{"formula": "amorphous 1:1:2 indium-gallium-zinc oxide", "case": "Zn atom (bonded to 5 O; 3.51 Å from the defect) at an O vacancy (charge +2; the missing O was bonded to 2 In and 2 Zn; nearest metals Zn at 2.0 Å, In at 2.4 Å, In at 2.4 Å, Zn at 3.0 Å and Ga at 3.4 Å)", "xc": "DFT-r2SCAN", "remark": "such values missed their lab check; a learned potential made the glass; includes a lasting rearrangement of the glass", "⁶⁷Zn NMR quadrupolar coupling parameter C_Q [MHz]": -20.7, "η_Q": 0.88}
{"formula": "a-InGaZnO4 (cooling rate 270 K/ps)", "case": "Zn atom (bonded to 4 O; 3.68 Å from the defect) at an O vacancy holding one H (charge -1; as H on metal; the missing O was bonded to 2 In and 2 Ga; nearest metals Ga at 2.1 Å, In at 2.4 Å, Ga at 2.4 Å, In at 2.8 Å and In at 3.2 Å)", "xc": "HSE06 on r2SCAN geometries", "remark": "such values missed their lab check; a learned potential made the glass; it may ionize in a larger cell; metals trap two of the electrons, and in HSE06 such forms are almost never as stable as charge +1; includes a lasting rearrangement of the glass", "⁶⁷Zn NMR quadrupolar coupling parameter C_Q [MHz]": 16.6}
{"formula": "amorphous 5:1:3 indium-gallium-zinc oxide", "case": "Zn atom (bonded to 3 O at 1.84 to 1.95 Å), quenched, defect-free, sample ID 1", "xc": "DFT-r2SCAN", "remark": "such values missed their lab check; a learned potential made the glass", "⁶⁷Zn NMR quadrupolar coupling parameter C_Q [MHz]": 54.2, "η_Q": 0.35}
{"formula": "a-InZnO (In:Zn = 2:1)", "case": "Zn atom (bonded to 4 O; 3.79 Å from the defect) at an O vacancy (charge +2; the missing O was bonded to 4 In; nearest metals In at 2.0 Å, In at 2.1 Å, In at 2.3 Å, In at 2.6 Å and In at 3.4 Å)", "xc": "LAK on r2SCAN geometries", "remark": "such values missed their lab check; a learned potential made the glass", "⁶⁷Zn NMR quadrupolar coupling parameter C_Q [MHz]": 23.4}
{"formula": "amorphous 2:1:1 indium-gallium-zinc oxide", "case": "Zn atom (neighbours O at 1.92 and 1.93 Å; H at 1.64 and 1.65 Å; nearest metal In at 2.85 Å; 1.54 Å from the defect) at an O vacancy holding two H (charge 0; as two H on metals; the missing O was bonded to 1 In, 1 Ga and 1 Zn; nearest metals Zn at 1.5 Å, Ga at 2.0 Å, In at 2.2 Å, Ga at 2.8 Å and Zn at 3.7 Å)", "xc": "HSE06 on r2SCAN geometries", "remark": "such values missed their lab check; a learned potential made the glass; the sign means little, as η is near 1", "⁶⁷Zn NMR quadrupolar coupling parameter C_Q [MHz]": -21.0, "η_Q": 0.97}
{"formula": "amorphous 1:2:1 indium-gallium-zinc oxide", "case": "Zn atom (bonded to 4 O at 1.93 to 2.35 Å), quenched, defect-free, sample ID 1", "xc": "HSE06 on r2SCAN geometries", "remark": "such values missed their lab check; a learned potential made the glass", "⁶⁷Zn NMR quadrupolar coupling parameter C_Q [MHz]": 38.5}
{"formula": "amorphous In-Zn oxide (In:Zn = 1:5)", "case": "Zn atom (bonded to 4 O; 2.59 Å from the defect) (the lower in coupling of 2 such) at interstitial H (charge -1; as a hydroxyl; nearest metals Zn at 2.3 Å, Zn at 2.3 Å, In at 2.5 Å, Zn at 2.6 Å and Zn at 2.6 Å)", "xc": "LAK on r2SCAN geometries", "remark": "such values missed their lab check; a learned potential made the glass; it may ionize in a larger cell; metals trap two of the electrons, and in HSE06 such forms are almost never as stable as charge +1; includes a lasting rearrangement of the glass", "⁶⁷Zn NMR quadrupolar coupling parameter C_Q [MHz]": -17.7}
{"formula": "amorphous 2:1:3 indium-gallium-zinc oxide", "case": "Zn atom (bonded to 4 O at 1.88 to 2.07 Å), quenched, defect-free, sample ID 1", "xc": "LAK on r2SCAN geometries", "remark": "such values missed their lab check; a learned potential made the glass", "⁶⁷Zn NMR quadrupolar coupling parameter C_Q [MHz]": -23.9}
{"formula": "amorphous In-Zn oxide (In:Zn = 1:3)", "case": "Zn atom (bonded to 4 O; 3.41 Å from the defect) at an O vacancy holding one H (charge +1; as H on metal; the missing O was bonded to 2 In and 2 Zn; nearest metals In at 2.1 Å, Zn at 2.2 Å, In at 2.5 Å, Zn at 2.7 Å and Zn at 2.7 Å)", "xc": "HSE06 on r2SCAN geometries", "remark": "such values missed their lab check; a learned potential made the glass", "⁶⁷Zn NMR quadrupolar coupling parameter C_Q [MHz]": -34.5}
{"formula": "amorphous 1:1:4 indium-gallium-zinc oxide", "case": "Zn atom (bonded to 4 O; 3.22 Å from the defect) at interstitial H (charge -1; as H on metal; nearest metals Zn at 1.7 Å, In at 1.8 Å, Zn at 2.6 Å, Ga at 3.2 Å and Zn at 3.2 Å)", "xc": "LAK on r2SCAN geometries", "remark": "such values missed their lab check; a learned potential made the glass; usually not the lowest form at this charge", "⁶⁷Zn NMR quadrupolar coupling parameter C_Q [MHz]": 16.0}
{"formula": "amorphous In-Ga-Zn oxide (In:Ga:Zn = 3:1:1)", "case": "Zn atom (bonded to 5 O at 1.94 to 2.21 Å), defect-free, quenched sample 2", "xc": "DFT-r2SCAN", "remark": "such values missed their lab check; a learned potential made the glass", "⁶⁷Zn NMR quadrupolar coupling parameter C_Q [MHz]": -13.9, "η_Q": 0.64}
{"formula": "amorphous 1:3:6 indium-gallium-zinc oxide", "case": "Zn atom (bonded to 5 O; 2.66 Å from the defect) at interstitial H (charge +1; as a hydroxyl; nearest metals Zn at 2.5 Å, Zn at 2.7 Å, In at 2.7 Å, Zn at 2.7 Å and Ga at 2.8 Å)", "xc": "HSE06 on r2SCAN geometries", "remark": "such values missed their lab check; a learned potential made the glass; includes a lasting rearrangement of the glass", "⁶⁷Zn NMR quadrupolar coupling parameter C_Q [MHz]": -26.9}